DFT results

r2SCAN+D4 run on tetragonal ZnMg7O8 (P4/mmm), Ag_{Mg} (site 4 of 4), 1 in 28 finished: net spin moment of the cell = 1 μB, largest spin moment on one atom = 0.424 μB